{"compound": "interstitial N near the interface of SiO2 on Si3N4", "system": "5.6 Å into the amorphous SiO2 from interface 1, bonded to 1 O + 1 Si at charge 0, bonded to 1 O + 2 Si at charge -1", "method": "hybrid DFT (HSE06)", "remark": "one site in one model; shallow levels aren't counted", "stable charge state at the a-Si₃N₄ VBM [e]": 0.00, "equilibrium charge state at EF = EC in a-Si₃N₄ [e]": -1}